First-principles data

At the HSE06 level, the Si-Sc pair (SiHf–ScHf) in monoclinic hafnium oxide (remark: the host may rearrange around Sc_Hf(+1)) shows a binding energy of the complex (Fermi level at the host's own trapped hole's level, > 0 is attractive) of 0.42 eV.
According to HSE06, the vacancy-Hf pair (VAl–HfAl) in theta-alumina has a binding energy of the complex (Hf_{Al} (q = +1) + V_{Al} (q = 0) -> (Hf_{Al}-V_{Al}) (q = +1), > 0 is attractive) of 0.38 eV, a binding energy of the complex (Hf_{Al} (q = +1) + V_{Al} (q = -1) -> (Hf_{Al}-V_{Al}) (q = 0), > 0 is attractive) of 0.62 eV and a binding energy of the complex (Hf_{Al} (q = +1) + V_{Al} (q = -2) -> (Hf_{Al}-V_{Al}) (q = -1), > 0 is attractive) of 1.19 eV.
At the HSE06 level, the Ta-Sr pair (TaZr–SrZr) in monoclinic zirconia (P2_1/c) (remark: the host may rearrange around Sr_Zr–Ta_Zr(+1); the host may rearrange around Sr_Zr(0)) shows a binding energy of the complex (Sr_{Zr} (q = 0) + Ta_{Zr} (q = +1) -> (Sr_{Zr}-Ta_{Zr}) (q = +1), > 0 is attractive) of 0.08 eV.
According to r2SCAN, the Ge-B pair (GeSi–BSi) in α-quartz silica has a binding energy of the complex (B_{Si} (q = 0) + Ge_{Si} (q = 0) -> (B_{Si}-Ge_{Si}) (q = 0), > 0 is attractive) of 0.14 eV.